{"formula": "intermetallic TaNb2W2Mo4", "sg": "C2/m", "xc": "r2SCAN", "Ta 5d partial density of states at the Fermi level per eV per Ta atom": 0.37, "Nb 4d partial density of states at the Fermi level per eV per Nb atom": 0.40, "W 5d partial density of states at the Fermi level per eV per W atom": 0.36, "Mo 4d partial density of states at the Fermi level per eV per Mo atom": 0.38}
{"formula": "Zr3Cu2Au", "sg": "P4mm", "xc": "r2SCAN", "Zr 4d partial density of states at the Fermi level per eV per Zr atom": 0.84, "Cu 3d partial density of states at the Fermi level per eV per Cu atom": 0.087, "Au 5d partial density of states at the Fermi level per eV per Au atom": 0.059}